Compound & Space group & Theory & Remark & ΔH$_{mix}$ relative to MgHgF$_2$ (R$\bar{3}$m) and MgZnF$_2$ (R$\bar{3}$m) [meV atom⁻¹] \\
\hline
magnesium zinc mercury fluoride (Mg$_4$ZnHg$_3$F$_8$) & R$\bar{3}$m, No. 166 & HSE06 hybrid DFT & doubtful: it includes the strain energy of another functional's geometry & -3.368 \\